DFT results

gas-phase ligand exchange between PtF6 and SiH2Cl2 to form PtHF5 and SiHCl2F was studied in ωB97X-D3(BJ) (remark: a species has a lower, rearranged form), where its Pt-H distance (new bond, first product) equals 1.54 Å, its Mayer bond order of the new Pt-H bond in the first product equals 0.87 and its charge on Pt in the first product from Hirshfeld population analysis equals 0.90 e.